DFT results

* Mn3FeSn2O8 (space group C2/m): PBE+U magnetic moment 0.1 μB/atom
* Ti3VSi4 (space group Pm): PBE volume 14 Å³/atom
* Cr3Se4 (space group C2/m), spins ferromagnetic: revTPSS formation energy -0.5 eV/atom
* Ag3HBr2 (space group P-3m1): PBE (remark: doubtful: the cell is unstable against strain in DFT) elastic constant C11 41.72 GPa, elastic constant C12 53.77 GPa, elastic constant C13 43.41 GPa, elastic constant C33 86.56 GPa, elastic constant C44 12.62 GPa
* LiVF5 (space group C2/c), no spin: PBEsol (remark: doubtful) lattice constant a 8.146 Å, lattice constant b 6.572 Å
* SnSiO4 (space group Cmmm): PBEsol bulk modulus 241 GPa
* Pb2TiSnO6 (space group P4/mmm): HSE03 theoretical smallest direct gap 2.820 eV
* NiCuAl2 (space group P4/mmm): PW91 (remark: without LO-TO splitting) highest zone-center phonon 345 cm-1